At the hybrid DFT (HSE06) level, lithium metahafnate in C2/c, No. 15 shows a volume of 10.0 Å³/atom. At the r2SCAN+rVV10 level, a (101)-oriented iridium diboride surface in I4/mmm, No. 139 shows a work function of 5.10 eV. According to DFT (r2SCAN), K2CdZnP2 in P-6m2, No. 187 has a formation energy of -0.50 eV/atom. At the r2SCAN+rVV10 level, TiGe3O8 in P-4m2, No. 115 shows a formation energy of -2.00 eV/atom. According to hybrid DFT (HSE06), HgZr2TiS6 in P-3m1, No. 164 has a band gap by HSE06 of 0.36 eV. According to DFT-PBEsol, the cation-first AlSb/In2PAs interface with In2PAs under −0.5% strain has a size of the barrier's strain of 3.34 %. At the VASP (PBE, k-mesh) level, NV⁻ in 3C-SiC with cap Sn+Sn+Sn at (−2, −2, +2)% strain shows a zero-phonon line of 0.9433 eV, a radiative lifetime of 114 ns and a Stark dipole along z of 1.71 D. At the DFT (r2SCAN) level, the (001) surface of PrMgGe in P4/nmm shows a surface energy of 0.90 J/m2. According to our DFT code (r2SCAN), Si with 10% Ge, doped with 10^19.45 cm⁻³ In, grown at 425 °C (remark: an upper limit) has a log10 of the compensating charge per cm³ of 12. According to DD-r2SCANH with spin-orbit coupling, 2H-gallium monophosphide has an excess of the least direct gap over the band gap by DD-r2SCANH of 0.02 eV. According to r2SCAN+rVV10, the (211) surface of YPt3S4 in Pm-3n has a work function of 4.97 eV. At the r2SCAN+rVV10 level, silver(I) orthoborate in R32, No. 155 shows a net magnetic moment of 0.00 μB/atom.